Calculated properties

Q: What does r²SCAN+rVV10 give for Zn/Ti co-substituted wurtzite AlN with cation-site fractions of 16.7% Zn and 16.7% Ti ((0001)-oriented film at 0% biaxial strain, single Al32Zn8Ti8N48 special quasirandom structure, monodomain) (remark: this method missed its lab check)?
A: The clamped-film piezoelectric coefficient d33,f along the film normal is 5.42 pm/V.

Task: estimate the transition-state theory on rev-vdW-DF2//r²SCAN+rVV10 result for the reaction C4H9S* → C4H8 + SH* at a full inhibitor layer of butanethiol (bound by BuSH → C4H9S* + ½ H2; 6.1 per nm²) on clean Cu(111) (surface cell area 1.48 nm²) (remark: r2SCAN+rVV10 missed its lab check on layers' densities and losses; a higher saddle may lie on the way; its electronic state is in doubt; with estimated vibrations).
Answer: log10 of the site-normalised net rate (s⁻¹) at 150 °C, parallel reactions not considered -10.8, log10 of the site-normalised net rate (s⁻¹) at 250 °C, parallel reactions not considered -6.3, log10 of the site-normalised net rate (s⁻¹) at 350 °C, parallel reactions not considered -3.2 and log10 of the site-normalised net rate (s⁻¹) at 450 °C, parallel reactions not considered -0.9

Task: estimate the DFT-PBEsol result for the band of the antisymmetric C-H stretch of CH3 bonded to Si (6 modes per cell) at the reacting site after the step Ge-H* + SiMe3(NMe2) → Ge-SiMe3* + HNMe2 on H-terminated Ge(100)-(2×1) (one H per dimer atom) (1.3 nm² surface cell) (remark: not checked against measurements; the product may have lower forms; rough, from few k-points).
Answer: in-plane IR intensity per cell (x + y) 17 km/mol

Task: estimate the harmonic transition-state theory on rev-vdW-DF2 result for the reaction CHNH* → CH* + NH* on Ni(111) (remark: this method missed its lab check on barriers).
Answer: log10 of the forward rate coefficient in s⁻¹ at 200 °C 4.7, log10 of the forward rate coefficient in s⁻¹ at 300 °C 6.1, log10 of the forward rate coefficient in s⁻¹ at 400 °C 7.2 and lg(k_rev/s⁻¹) at 300 °C, site-normalised, unit coverages 1.8

Q: What does LAK + defect scattering theory give for antisite Al on the Y sublattice in Al3 Y1 (P6_3/mmc) (remark: not checked against measurements)?
A: The Tr(Δρ0)/(3c) (c → 0) is 27.3 μΩ cm per at.%.

Q: What does rev-vdW-DF2 give for the elementary step CH3C(C)O* + * → CH3CO* + C* on Rh(111) (remark: not checked against measurements)?
A: The reaction energy at infinite separation of the adsorbed species is -0.11 eV.

Task: estimate the ωB97M-V/SMD//B3LYP-D4 result for the second transition state in the aqueous oxidation of the Si-As bond of Si(OH)3-AsH2 (a cluster model of arsenic-doped silicon) by HO2⁻ (3 further explicit waters, etchant at 1 mol/L, multistep oxidation; at this point: As-O forms, Si-As breaks, O-O breaks and H transfer).
Answer: WBI of the Si–As bond to the leaving group 0.53, IAO charge on the central Si atom 1.71 e and leaving-arsenic IAO charge -0.32 e

Q: What does r²SCAN + T-matrix and Boltzmann transport give for a substitutional Bi impurity at the Zn site in O1 Zn1 (defect charge +1, conc. 1E20 cm-3, w/o free-carrier scattering, directional avg.) (remark: this method missed its lab check on dopants that give free carriers; the defect's scattering is probably a little low)?
A: The κ_lat at 300 K with the defect modeled as a pure force-constant perturbation is 27.5 W m⁻¹ K⁻¹.